| crystal | system | functional | remark | log10 k$_f$(200 °C) in s⁻¹ | log10 k$_f$(300 °C) in s⁻¹ | log10 k$_f$(400 °C) in s⁻¹ |
|---|---|---|---|---|---|---|
| HCHO* decomposition to HCO* + H* over Ru(0001) in the presence of coadsorbed ethylcyclopentadienyl (EtCp) at 1.9 nm⁻² | 1.59 nm² of surface per periodic cell | harmonic transition-state theory on rev-vdW-DF2 | this method missed its lab check on clean surfaces' barriers | 12.7 | 12.8 | 12.9 |